Relaxed structures from a DFT study of interstitial O near the interface of amorphous Al2O3 on amorphous InGaZn4O7

They can include metastable forms and reference structures, such as a clean host or a free molecule. Learned potentials proposed many of the starting structures, and made any amorphous part.

A periodic cell (Al52Ga11In11O156Zn44, charge +2), relaxed in HSE06:
274
Lattice="11 0 0 0 11 0 0 0 25.5228" pbc="T T T"
Al 3.639 1.374 0.02
Zn 3.591 4.412 0.044
Zn 0.571 1.366 0.164
O 5.539 3.912 0.154
O 8.574 7.776 0.163
Al 10.701 4.609 0.345
Zn 2.253 6.993 0.363
Zn 10.528 7.928 0.429
Zn 5.106 8.662 0.365
Ga 6.659 0.515 0.493
O 7.011 9.746 0.567
In 7.583 5.84 0.653
O 3.218 8.864 0.768
Zn 8.636 2.318 1.395
O 3.009 5.628 1.424
O 6.027 7.218 1.408
O 3.977 1.886 1.68
O 10.448 1.577 1.806
O 7.79 3.996 2.05
O 6.888 1.377 2.098
O 10.877 4.495 2.13
O 0.89 7.612 2.093
In 7.756 8.457 2.096
In 5.747 3.209 2.238
Zn 4.483 6.534 2.362
Zn 1.382 5.711 2.571
O 8.681 6.603 2.554
Zn 2.392 8.899 2.598
Zn 10.702 10.902 2.725
O 9.552 9.358 2.924
Ga 3.077 0.974 3.017
O 1.69 10.696 3.007
Zn 0.349 2.797 3.15
O 4.905 4.883 3.286
Zn 10.5 7.692 3.517
In 8.966 4.828 3.621
O 3.807 7.91 3.617
O 6.972 9.584 3.623
O 4.407 0.011 3.824
Zn 6.32 0.637 3.826
O 2.191 2.436 3.805
O 5.53 2.537 4.346
O 1.978 5.452 4.444
Zn 5.296 8.95 4.407
In 3.479 3.858 4.584
Ga 8.665 10.005 4.567
O 10.295 0.163 4.739
O 10.228 3.394 4.694
Zn 5.782 5.725 4.815
O 0.961 8.402 4.854
O 9.985 6.317 5.019
Zn 1.086 10.36 5.016
Zn 2.631 7.295 5.073
O 7.679 0.409 5.334
O 7.601 5.013 5.268
O 6.38 7.375 5.53
Zn 4.258 0.47 5.704
In 0.408 4.832 5.733
O 8.959 8.64 5.774
Zn 9.417 1.534 5.875
Ga 8.161 6.872 5.864
In 6.449 3.226 6.139
O 4.65 4.642 6.061
O 2.394 0.19 6.192
O 5.051 9.721 6.184
In 10.789 7.967 6.566
O 1.798 3.563 6.702
Zn 1.481 1.657 6.926
O 3.253 7.669 6.863
Zn 6.63 10.757 6.859
O 5.379 1.434 7.02
O 8.183 2.432 7.104
Zn 5.303 8.075 7.163
O 0.569 6.163 7.416
Zn 2.787 9.554 7.401
O 10.701 1.413 7.564
O 8.712 6.895 7.707
O 0.814 9.314 7.674
Zn 4.646 5.057 7.96
O 6.236 3.998 8.176
Zn 2.31 6.784 8.279
O 6.763 9.643 8.426
Zn 4.197 1.146 8.537
Zn 9.703 2.831 8.454
Ga 1.957 3.791 8.549
O 5.601 6.709 8.48
Zn 0.073 10.798 8.614
Zn 6.938 2.267 8.69
Zn 7.303 5.622 8.664
Zn 10.274 5.751 8.923
O 3.808 10.269 8.924
O 2.562 2.096 8.967
In 8.284 8.462 9.112
O 8.795 4.485 9.182
O 3.116 5.058 9.162
O 0.357 3.967 9.398
O 9.486 10.079 9.63
O 5.658 1.376 9.9
O 8.553 2.033 10.037
O 2.441 7.569 9.99
Zn 5.683 10.223 10.025
O 10.474 7.063 10.336
Zn 5.518 7.201 10.321
O 1.131 10.904 10.289
O 7.538 7.051 10.429
Ga 8.522 0.32 10.686
In 2.82 9.547 10.659
Ga 8.384 3.746 10.851
In 2.149 1.617 10.989
Ga 1.099 7.17 11.152
O 4.782 8.815 11.157
Zn 0.331 4.287 11.34
Zn 3.438 5.11 11.277
Zn 10.728 9.814 11.293
O 7.141 10.394 11.34
Ga 5.428 2.397 11.382
O 6.646 3.8 11.401
O 3.765 3.176 11.673
O 3.458 0.248 11.848
O 9.524 4.83 11.787
Zn 8.991 6.897 11.78
O 4.946 6.168 11.971
O 9.673 0.288 12.127
O 0.703 2.552 12.149
O 1.592 5.621 12.124
O 1.26 8.766 12.058
O 9.428 8.65 12.597
Zn 6.434 5.222 12.763
Zn 5.133 7.974 12.822
Ga 10.202 1.761 12.998
Zn 7.873 9.714 13.007
O 5.664 1.519 13.101
O 8.627 2.726 13.218
Al 4.121 0.474 13.431
O 7.978 6.103 13.643
Zn 9.284 4.659 13.741
Zn 0.046 8.711 13.655
Zn 4.259 3.265 13.873
Ga 7.11 2.231 14.143
Al 1.402 5.588 14.059
O 6.512 8.411 14.076
Zn 1.578 2.584 14.239
O 0.188 6.91 14.229
O 3.267 1.631 14.347
O 6.172 3.939 14.321
O 2.745 4.393 14.295
O 2.884 7.236 14.259
O 4.237 9.87 14.337
O 0.034 4.227 14.37
O 0.101 1.313 14.477
O 7.22 10.774 14.591
O 4.14 6.77 14.755
O 1.289 9.736 14.821
Al 7.581 7.248 14.963
Al 2.825 8.931 15.053
Al 5.839 9.806 15.241
Al 0.34 0.037 15.595
O 7.84 1.911 15.85
O 4.016 5.981 15.912
O 8.991 7.865 15.867
O 9.689 10.438 15.945
Al 8.112 0.205 16.041
Al 6.041 4.646 16.015
O 1.345 5.647 16.033
Al 10.924 6.872 15.97
O 6.558 6.376 16.109
Al 0.062 4.176 16.199
Al 2.888 4.407 16.157
O 1.603 3.135 16.273
O 4.632 3.455 16.276
O 5.367 0.235 16.531
O 9.925 5.582 16.56
O 3.077 8.391 16.69
O 6.319 8.919 16.681
O 7.481 4.213 16.955
O 0.274 8.27 17.046
Al 9.66 9.022 17.006
O 0.869 0.511 17.119
Al 4.883 1.866 17.134
O 10.02 3.157 17.215
Al 8.092 2.626 17.497
Al 1.629 1.955 17.57
Al 3.452 6.633 17.568
Al 8.611 5.353 17.654
Al 6.382 7.473 17.77
O 7.738 10.94 17.755
O 3.323 1.537 17.931
O 3.069 4.868 17.883
Al 1.79 8.709 17.928
Al 6.064 10.272 17.988
O 6.242 2.403 18.204
O 5.004 6.555 18.423
O 7.743 6.612 18.517
O 2.313 7.246 18.694
O 9.497 9.466 18.699
O 8.941 1.899 18.932
O 1.18 2.99 18.923
O 2.228 10.085 18.879
Al 10.291 3.14 19.08
O 5.919 8.825 19.052
Al 8.973 0.162 19.246
O 9.158 4.59 19.186
O 5.12 0.18 19.329
Al 3.36 0.377 19.281
Al 2.542 4.25 19.47
Al 5.77 3.137 19.722
O 3.971 3.171 20.061
O 6.462 4.74 20.064
O 1.141 5.31 20.083
Al 5.194 5.965 20.099
Al 9.995 8.555 20.098
Al 8.152 5.665 20.202
O 0.72 8.464 20.151
O 10.685 0.279 20.281
Al 2 6.989 20.395
O 9.264 7.066 20.458
Al 1.19 10.195 20.462
O 3.564 5.619 20.621
Al 5.036 8.678 20.583
O 7.784 10.88 20.559
O 2.46 0.478 20.808
Al 6.129 0.393 20.893
O 10.577 3.036 20.916
O 3.309 8.361 20.992
O 5.901 2.117 21.145
O 5.865 7.193 21.185
Al 0.607 4.356 21.435
Al 10.764 1.453 21.683
O 9.532 9.23 21.67
O 5.305 10.023 21.653
Al 4.234 2.684 21.835
O 2.239 3.771 22.044
O 8.399 5.582 22.044
O 1.842 6.658 22.159
Al 9.031 7.33 22.206
Al 8.425 10.533 22.237
O 0.959 10.119 22.375
O 9.251 1.172 22.532
Al 3.301 5.364 22.522
Al 2.365 0.365 22.603
O 3.975 1.191 22.769
O 4.733 4.127 22.799
Al 2.994 8.102 22.766
O 1.077 1.658 22.948
O 6.846 0.365 22.964
O 10.813 4.816 22.961
O 7.638 7.97 23.009
Al 5.986 7.25 23.093
O 4.225 6.856 23.156
O 10.452 7.518 23.266
O 7.571 3.416 23.392
Al 8.98 4.604 23.351
Al 10.624 9.34 23.384
Al 5.076 10.595 23.383
Al 7.905 1.698 23.543
O 3.269 9.878 23.483
Al 0.829 6.377 23.664
Al 1.663 3.303 23.784
O 8.971 9.983 23.903
Al 6.056 4.249 23.99
O 2.292 5.118 24.087
O 5.76 8.9 24.079
O 6.547 5.909 24.209
O 1.948 7.897 24.222
Al 7.712 8.916 24.554
O 3.037 2.767 24.757
Al 2.131 9.598 25.005
O 5.066 0.436 25.071
O 0.416 3.198 25.108
O 9.093 4.761 25.126
O 0.309 9.563 25.09
O 8.019 1.497 25.26
O 0.355 6.176 25.424
O 2.192 0.349 25.485

A periodic cell (Al52Ga11In11O156Zn44, charge +1, net moment 1 μB), relaxed in HSE06:
274
Lattice="11 0 0 0 11 0 0 0 25.5228" pbc="T T T"
Al 3.633 1.347 0.017
Zn 3.588 4.39 0.032
Zn 0.562 1.339 0.147
O 5.531 3.887 0.156
O 8.569 7.761 0.168
Al 10.698 4.59 0.32
Zn 2.272 6.954 0.319
Zn 10.528 7.906 0.403
Zn 5.101 8.639 0.36
Ga 6.656 0.499 0.497
In 7.581 5.831 0.649
O 7.014 9.731 0.568
O 3.211 8.835 0.757
Zn 8.624 2.309 1.391
O 3.003 5.611 1.415
O 6.018 7.205 1.417
O 3.972 1.855 1.679
O 10.435 1.556 1.794
O 7.766 3.988 2.038
O 6.882 1.362 2.103
O 10.867 4.478 2.103
O 0.863 7.601 2.083
In 7.744 8.452 2.101
In 5.726 3.188 2.242
Zn 4.466 6.522 2.362
Zn 1.36 5.703 2.537
O 8.666 6.592 2.552
Zn 2.359 8.886 2.569
Zn 10.677 10.897 2.744
O 9.527 9.352 2.949
Ga 3.06 0.956 3.018
O 1.67 10.68 3.011
Zn 0.325 2.79 3.13
O 4.862 4.858 3.278
Zn 10.468 7.671 3.495
In 8.919 4.815 3.618
O 3.785 7.913 3.599
O 6.957 9.595 3.622
O 4.39 0.009 3.843
O 2.169 2.427 3.773
Zn 6.31 0.647 3.851
O 5.542 2.531 4.349
O 1.94 5.456 4.422
Zn 5.27 8.966 4.385
In 3.424 3.851 4.591
Ga 8.635 9.998 4.593
O 10.185 3.394 4.654
O 10.268 0.157 4.76
Zn 5.758 5.688 4.793
O 0.912 8.387 4.841
O 9.931 6.323 5.013
Zn 2.588 7.302 5.037
Zn 1.057 10.339 5.024
O 7.57 4.993 5.274
O 7.661 0.405 5.374
O 6.346 7.352 5.484
Zn 4.235 0.445 5.732
In 0.354 4.828 5.693
O 8.897 8.64 5.821
Zn 9.381 1.513 5.93
Ga 8.115 6.849 5.881
O 4.616 4.629 6.051
O 2.372 0.152 6.196
In 6.419 3.21 6.168
O 5.085 9.717 6.181
O 1.727 3.515 6.606
In 10.746 7.955 6.551
O 3.202 7.702 6.822
Zn 6.609 10.772 6.92
O 5.34 1.438 7.03
Zn 1.444 1.592 6.967
O 8.161 2.46 7.14
Zn 5.239 8.042 7.088
O 0.508 6.141 7.386
Zn 2.731 9.562 7.464
O 10.65 1.419 7.6
O 8.674 6.865 7.72
O 0.744 9.331 7.652
Zn 4.634 5.092 7.937
O 6.203 4.026 8.191
Zn 2.237 6.796 8.21
Ga 1.865 3.758 8.441
O 5.58 6.747 8.446
Zn 9.656 2.84 8.535
O 6.77 9.714 8.52
Zn 4.184 1.175 8.576
Zn 0.009 10.792 8.65
Zn 6.946 2.334 8.768
Zn 7.272 5.614 8.794
O 2.482 2.071 8.871
Zn 10.194 5.719 8.914
O 3.821 10.278 8.944
O 3.011 5.061 8.991
In 8.333 8.511 9.064
O 0.326 3.986 9.389
O 8.739 4.464 9.353
O 9.473 10.108 9.72
O 5.635 1.437 9.944
O 2.402 7.649 9.886
O 8.51 2.034 10.075
Zn 5.693 10.327 10.126
Zn 5.571 7.505 10.191
O 10.432 7.09 10.267
O 1.138 10.915 10.265
O 7.507 7.134 10.391
In 2.816 9.569 10.683
Ga 8.537 0.363 10.822
In 2.092 1.628 10.973
Zn 3.106 4.879 10.991
Ga 8.383 3.66 11.084
Ga 1.071 7.231 11.055
O 4.725 5.974 11.339
O 4.765 8.821 11.273
Ga 5.372 2.495 11.415
O 6.573 3.934 11.43
Zn 0.292 4.369 11.359
Zn 10.75 9.935 11.407
O 7.125 10.457 11.448
O 3.633 3.105 11.452
Zn 8.958 6.995 11.71
O 3.443 0.258 11.83
O 9.515 4.93 11.873
O 1.646 5.717 12.03
O 1.197 8.777 12.029
O 0.683 2.643 12.129
O 9.762 0.408 12.177
O 4.986 6.021 12.617
O 9.435 8.666 12.662
O 8.432 2.615 12.921
Zn 6.828 5.09 12.994
O 5.584 1.641 13.139
Ga 10.167 1.956 13.122
Zn 4.82 8.141 13.087
Zn 7.827 9.675 13.068
Al 4.081 0.543 13.414
O 8.105 6.304 13.683
Zn 0.063 8.591 13.703
Zn 9.79 5.348 13.813
O 3.073 7.565 13.88
Zn 1.546 2.728 14.148
Al 2.085 6.088 14.089
O 6.457 8.442 14.143
Ga 7.122 2.267 14.172
Zn 4.327 3.233 14.166
O 3.151 1.663 14.283
O 2.75 4.43 14.255
O 0.3 6.697 14.262
O 4.28 9.992 14.341
O 0.181 1.26 14.426
O 10.583 3.759 14.412
O 6.242 3.968 14.445
O 7.242 10.795 14.628
O 1.279 9.657 14.833
Al 7.62 7.376 15.035
Al 2.882 8.937 14.976
Al 5.851 9.853 15.303
Al 0.398 0.021 15.566
O 7.862 1.919 15.846
O 9.105 7.832 15.891
O 4.367 5.668 16.031
O 1.881 6.038 16.019
O 9.747 10.425 15.977
Al 8.185 0.216 16.051
Al 10.792 3.791 16.135
Al 5.932 4.785 16.111
Al 0.241 6.736 16.093
O 4.585 3.229 16.205
Al 2.988 4.423 16.185
O 6.791 6.416 16.216
O 1.517 3.266 16.289
O 5.361 0.181 16.59
O 10.163 5.442 16.618
O 3.225 8.445 16.609
O 6.454 8.944 16.71
O 7.434 4.207 17.032
Al 9.783 8.983 17.007
O 0.934 0.554 17.068
O 0.387 8.221 17.086
Al 4.864 1.791 17.175
O 9.879 2.919 17.287
Al 3.531 6.478 17.426
Al 1.642 2.008 17.562
Al 7.995 2.581 17.574
Al 8.626 5.375 17.593
O 7.772 0.024 17.774
Al 6.444 7.469 17.796
Al 1.972 8.671 17.857
O 3.305 1.535 17.977
O 3.086 4.729 17.962
Al 6.124 10.262 18.017
O 6.199 2.368 18.236
O 5.053 6.554 18.436
O 7.814 6.616 18.564
O 2.453 7.206 18.637
O 9.522 9.451 18.694
O 2.248 10.052 18.864
O 1.121 2.943 18.959
O 8.82 1.92 19.119
Al 10.232 3.09 19.137
O 9.207 4.597 19.144
O 5.978 8.822 19.074
O 5.126 0.157 19.345
Al 8.975 0.159 19.273
Al 3.361 0.35 19.287
Al 2.533 4.189 19.519
Al 5.768 3.115 19.754
O 3.971 3.113 20.126
O 6.476 4.711 20.073
O 1.154 5.304 20.076
Al 5.208 5.943 20.085
Al 10.031 8.521 20.086
Al 8.192 5.648 20.172
O 0.756 8.421 20.16
O 10.699 0.267 20.28
Al 2.046 6.965 20.34
Al 1.205 10.156 20.441
O 9.339 7.022 20.479
O 3.589 5.583 20.644
Al 5.056 8.65 20.576
O 7.78 10.81 20.572
O 2.469 0.431 20.812
Al 6.136 0.358 20.898
O 10.552 3.039 20.969
O 3.331 8.338 20.981
O 5.932 2.083 21.174
O 5.872 7.168 21.192
Al 0.586 4.379 21.431
Al 10.767 1.437 21.686
O 9.551 9.204 21.664
O 5.309 9.993 21.663
Al 4.28 2.636 21.864
O 2.2 3.773 22.045
O 8.384 5.567 22.034
O 1.851 6.642 22.139
Al 9.041 7.309 22.202
Al 8.429 10.493 22.24
O 0.967 10.086 22.373
O 9.254 1.135 22.535
Al 3.299 5.343 22.511
Al 2.367 0.328 22.598
Al 2.993 8.073 22.745
O 3.979 1.154 22.788
O 4.726 4.09 22.825
O 1.086 1.625 22.948
O 6.851 0.33 22.982
O 10.798 4.834 22.963
O 7.644 7.951 23.006
Al 5.989 7.226 23.082
O 4.226 6.834 23.165
Al 8.97 4.594 23.339
O 10.447 7.504 23.283
O 7.572 3.392 23.395
Al 10.63 9.319 23.373
Al 5.08 10.563 23.387
Al 7.907 1.672 23.538
O 3.275 9.848 23.484
Al 0.828 6.364 23.645
Al 1.661 3.278 23.769
O 8.977 9.955 23.905
Al 6.059 4.226 23.998
O 2.295 5.102 24.089
O 5.768 8.873 24.085
O 6.549 5.888 24.213
O 1.942 7.88 24.205
Al 7.712 8.896 24.552
O 3.024 2.741 24.761
Al 2.129 9.574 24.992
O 5.062 0.406 25.08
O 0.401 3.172 25.083
O 9.085 4.749 25.118
O 0.309 9.548 25.085
O 8.014 1.481 25.26
O 0.361 6.156 25.414
O 2.189 0.321 25.489

A periodic cell (Al52Ga11In11O156Zn44, charge +1, net moment 1 μB), relaxed in HSE06:
274
Lattice="11 0 0 0 11 0 0 0 25.5228" pbc="T T T"
Al 3.629 1.344 0.029
Zn 3.585 4.39 0.039
Zn 0.567 1.345 0.179
O 5.534 3.89 0.155
O 8.566 7.751 0.159
Al 10.696 4.587 0.335
Zn 2.241 6.976 0.366
Zn 10.52 7.903 0.424
Zn 5.097 8.632 0.363
Ga 6.648 0.489 0.497
O 7.002 9.719 0.564
In 7.578 5.816 0.655
O 3.208 8.841 0.764
Zn 8.626 2.288 1.403
O 3.006 5.61 1.418
O 6.02 7.194 1.406
O 3.971 1.858 1.685
O 10.442 1.553 1.816
O 6.878 1.353 2.099
O 7.785 3.972 2.051
O 10.878 4.477 2.118
O 0.883 7.596 2.088
In 7.753 8.441 2.101
In 5.737 3.191 2.253
Zn 4.474 6.518 2.369
O 8.666 6.578 2.541
Zn 1.378 5.693 2.57
Zn 2.383 8.894 2.604
Zn 10.709 10.891 2.771
O 9.547 9.345 2.938
Ga 3.071 0.96 3.038
O 1.687 10.682 3.033
Zn 0.344 2.788 3.151
O 4.891 4.87 3.294
Zn 10.504 7.686 3.528
In 8.952 4.817 3.628
O 3.808 7.907 3.613
O 6.97 9.572 3.627
O 4.407 0.008 3.84
Zn 6.316 0.635 3.848
O 2.189 2.438 3.793
O 5.548 2.537 4.353
O 1.975 5.451 4.442
Zn 5.302 8.931 4.431
In 3.464 3.849 4.612
Ga 8.652 9.993 4.586
O 10.221 3.39 4.684
O 10.284 0.148 4.77
Zn 5.775 5.708 4.822
O 0.945 8.382 4.857
O 9.977 6.304 5.014
Zn 2.626 7.3 5.071
Zn 1.058 10.335 5.103
O 7.68 0.409 5.347
O 7.595 5.005 5.274
O 6.362 7.358 5.55
Zn 4.256 0.454 5.725
In 0.4 4.822 5.728
O 8.937 8.62 5.784
Zn 9.42 1.526 5.925
Ga 8.139 6.85 5.896
O 4.649 4.634 6.073
O 2.398 0.2 6.209
In 6.451 3.213 6.173
O 5.09 9.727 6.192
In 10.766 7.939 6.578
O 1.801 3.565 6.684
O 3.253 7.706 6.848
Zn 6.636 10.791 6.897
O 5.373 1.446 7.016
Zn 1.503 1.648 7.011
O 8.188 2.442 7.138
Zn 5.319 8.108 7.209
O 0.567 6.147 7.415
Zn 2.764 9.568 7.448
O 10.698 1.446 7.601
O 0.763 9.391 7.578
O 8.729 6.881 7.724
Zn 4.685 5.111 7.957
O 6.252 4.029 8.188
Zn 2.32 6.787 8.241
O 6.776 9.657 8.449
Zn 9.692 2.841 8.539
Ga 1.966 3.82 8.528
O 5.606 6.747 8.528
Zn 4.229 1.17 8.56
Zn 0.042 10.808 8.644
Zn 6.985 2.345 8.786
Zn 7.313 5.615 8.816
O 2.572 2.121 8.931
Zn 10.247 5.707 8.934
O 3.833 10.293 8.924
O 3.123 5.099 9.12
In 8.328 8.499 9.105
O 8.79 4.456 9.347
O 0.397 3.992 9.431
O 9.507 10.099 9.704
O 5.667 1.399 9.93
O 2.415 7.69 9.892
O 8.553 2.027 10.073
Zn 5.717 10.244 10.078
O 10.472 7.083 10.275
O 1.174 10.951 10.26
O 7.547 7.092 10.407
Zn 5.539 7.281 10.382
In 2.846 9.605 10.681
Ga 8.573 0.356 10.815
In 2.142 1.675 10.981
Ga 8.42 3.663 11.097
Ga 1.106 7.238 11.057
Zn 3.496 5.101 11.179
O 4.771 8.857 11.224
Ga 5.414 2.45 11.395
O 6.607 3.873 11.379
Zn 0.391 4.373 11.378
Zn 10.784 9.936 11.383
O 7.173 10.401 11.383
O 3.727 3.185 11.611
Zn 8.995 6.936 11.711
O 3.431 0.298 11.875
O 9.593 4.909 11.857
O 4.945 6.15 11.935
O 1.193 8.785 12.039
O 1.708 5.734 12.059
O 9.807 0.398 12.164
O 0.751 2.642 12.19
O 9.412 8.611 12.67
Zn 6.457 5.29 12.782
O 8.472 2.6 12.885
Zn 4.736 7.888 12.934
Zn 7.758 9.569 13.015
O 5.623 1.591 13.128
Ga 10.194 1.936 13.118
Al 4.105 0.525 13.453
O 7.983 6.198 13.634
Zn 0.034 8.548 13.69
Zn 9.639 5.241 13.804
O 2.944 7.546 13.83
Al 1.976 6.055 13.944
Zn 4.303 3.276 13.977
Ga 7.125 2.323 14.088
Zn 1.572 2.632 14.147
O 6.384 8.353 14.08
O 6.202 3.996 14.341
O 2.743 4.453 14.289
O 0.239 6.629 14.274
O 0.183 1.225 14.445
O 3.234 1.68 14.367
O 10.543 3.715 14.407
O 4.223 9.962 14.364
O 7.211 10.672 14.596
O 1.237 9.605 14.853
O 4.734 6.599 15.019
Al 7.551 7.287 14.977
Al 2.85 8.897 14.96
Al 5.812 9.76 15.242
Al 0.348 10.962 15.569
O 7.821 1.881 15.767
O 9 7.765 15.891
Al 8.13 0.17 15.981
O 4.393 5.769 16.009
O 1.896 6.016 16.046
O 9.696 10.374 15.953
Al 10.734 3.719 16.12
Al 6.053 4.619 16.061
Al 0.235 6.676 16.088
O 4.609 3.337 16.216
Al 2.856 4.369 16.158
O 6.761 6.316 16.215
O 1.469 3.204 16.273
O 5.34 0.174 16.556
O 10.168 5.379 16.632
O 3.138 8.371 16.618
O 6.386 8.898 16.692
O 7.509 4.122 16.99
Al 9.7 8.927 16.978
O 0.893 0.486 17.076
Al 4.835 1.797 17.107
O 0.312 8.175 17.073
O 9.872 2.815 17.286
Al 3.387 6.546 17.461
Al 1.592 1.948 17.558
Al 7.986 2.468 17.55
Al 8.629 5.343 17.596
O 7.742 0.052 17.732
Al 6.408 7.448 17.792
O 3.281 1.527 17.928
O 3.095 4.759 17.894
Al 1.871 8.686 17.861
Al 6.086 10.257 17.982
O 6.17 2.358 18.189
O 4.976 6.562 18.399
O 7.771 6.571 18.544
O 2.338 7.219 18.663
O 9.466 9.433 18.667
O 1.114 2.946 18.924
O 2.229 10.051 18.86
O 8.78 1.906 19.139
Al 10.209 3.061 19.139
O 9.205 4.581 19.142
O 5.961 8.814 19.059
O 5.103 0.146 19.328
Al 8.948 0.142 19.262
Al 3.345 0.356 19.269
Al 2.527 4.198 19.478
Al 5.747 3.099 19.718
O 6.449 4.702 20.033
O 3.948 3.111 20.077
O 1.145 5.282 20.075
Al 5.184 5.94 20.057
Al 9.991 8.527 20.074
Al 8.174 5.628 20.167
O 0.716 8.431 20.159
O 10.674 0.255 20.257
Al 2.003 6.966 20.366
Al 1.182 10.158 20.441
O 9.295 7.026 20.455
O 3.568 5.576 20.614
Al 5.037 8.647 20.567
O 7.754 10.793 20.559
O 2.445 0.441 20.796
Al 6.114 0.353 20.888
O 10.561 3.008 20.954
O 3.308 8.331 20.978
O 5.899 2.079 21.142
O 5.855 7.157 21.167
Al 0.595 4.341 21.43
Al 10.757 1.409 21.689
O 9.528 9.198 21.656
O 5.29 9.986 21.654
Al 4.241 2.644 21.839
O 2.22 3.746 22.04
O 8.39 5.547 22.022
O 1.842 6.631 22.143
Al 9.031 7.298 22.19
Al 8.405 10.482 22.233
O 0.939 10.103 22.361
O 9.238 1.12 22.524
Al 3.297 5.331 22.506
Al 2.355 0.332 22.591
O 3.966 1.153 22.764
O 4.727 4.087 22.803
Al 2.991 8.066 22.752
O 1.075 1.626 22.947
O 6.834 0.33 22.966
O 10.803 4.806 22.957
O 7.633 7.939 22.994
O 4.223 6.821 23.145
Al 5.983 7.214 23.073
Al 8.97 4.581 23.34
O 10.446 7.492 23.26
O 7.568 3.381 23.39
Al 10.615 9.31 23.371
Al 5.066 10.561 23.381
Al 7.9 1.66 23.54
O 3.256 9.848 23.475
Al 0.827 6.353 23.654
Al 1.66 3.272 23.778
O 8.959 9.944 23.897
Al 6.053 4.218 23.991
O 2.289 5.088 24.079
O 5.755 8.864 24.075
O 6.549 5.879 24.197
O 1.947 7.866 24.212
Al 7.699 8.88 24.549
O 3.032 2.737 24.759
Al 2.123 9.57 24.997
O 5.054 0.405 25.071
O 0.408 3.171 25.099
O 9.087 4.74 25.117
O 0.303 9.532 25.075
O 8.012 1.466 25.26
O 0.351 6.153 25.416
O 2.182 0.32 25.487
